DFT results

| Crystal | Symmetry | Case | Functional | Result |
|---|---|---|---|---|
| Sc3Cu2AgSe6 | C2/m, #12 | - | AMSET without the carriers' screening of phonons (r2SCAN's bands fitted to HSE06's, with spin-orbit coupling) | relative contribution of polar optical phonons to electron scattering in the pure crystal at 900 K 98 %; best-to-worst-axis S²σ ratio at 900 K from AMSET, at the electron concentration that maximizes the best-axis S²σ 7.2; maximum n-type power factor along the best axis at 900 K (AMSET) 28.3 μW/(cm K²); electrical conductivity σ calculated with AMSET for 10¹⁹ cm⁻³ electron doping at 900 K 8 S/cm; μe (n = 10¹⁹ cm⁻³, 900 K, AMSET) 5 cm²/(V s) |
| MgPo | F-43m | - | AMSET without the carriers' screening of phonons (r2SCAN's bands fitted to HSE06's, with spin-orbit coupling) | relative contribution of polar optical phonons to electron scattering in the pure crystal at 900 K 95 %; best-to-worst-axis S²σ ratio at 900 K from AMSET, at the electron concentration that maximizes the best-axis S²σ 1.0; maximum n-type power factor along the best axis at 900 K (AMSET) 4.9 μW/(cm K²); electrical conductivity σ calculated with AMSET for 10¹⁹ cm⁻³ electron doping at 900 K 206 S/cm; μe (n = 10¹⁹ cm⁻³, 900 K, AMSET) 129 cm²/(V s) |
| Zn2AuGaTe4 | I-42m | temperature: 900, bands: hse06, carriers: electrons, doping: 19 | AMSET without the carriers' screening of phonons (r2SCAN's bands fitted to HSE06's, with spin-orbit coupling) | relative contribution of polar optical phonons to electron scattering in the pure crystal at 900 K 88 %; polar optical phonon scattering rate of electrons in the pure crystal at 900 K 42.2 per ps; electrical conductivity σ calculated with AMSET for 10¹⁹ cm⁻³ electron doping at 900 K 297 S/cm; S (AMSET, ne = 10¹⁹ cm⁻³, T = 900 K) -168 uV/K |
| SnGeSeS | Pmc21, #26 | - | AMSET without the carriers' screening of phonons (r2SCAN's bands fitted to HSE06's, with spin-orbit coupling) | relative contribution of polar optical phonons to electron scattering in the pure crystal at 900 K 93 %; best-to-worst-axis S²σ ratio at 900 K from AMSET, at the electron concentration that maximizes the best-axis S²σ 1.5; maximum n-type power factor along the best axis at 900 K (AMSET) 25.0 μW/(cm K²); electrical conductivity σ calculated with AMSET for 10¹⁹ cm⁻³ electron doping at 900 K 31 S/cm; μe (n = 10¹⁹ cm⁻³, 900 K, AMSET) 19 cm²/(V s) |